DFT results

Cu1 Li2 Pb1 [F-43m] (on the lattice of Li2CuSn) was studied in DFT-LDA, where its density of states within about 0.2 eV of the Fermi energy equals 0.233 states/eV per atom, its average electron speed at the Fermi level equals 10.87 10⁵ m/s, its Hill shear modulus equals 37.63 GPa, its VRH Young's modulus equals 97.86 GPa, its elastic stiffness coefficient c11 equals 105.0 GPa and its elastic stiffness coefficient c12 equals 70.04 GPa.
Within PET-OMat-S (machine-learned potential), antifluorite Na2Te (-1.6% biaxial strain in the (001) plane) is found to have an elastic strain energy of 1.743 meV atom⁻¹ and an average in-plane normal stress (+ tensile, − compressive) of -0.559 GPa.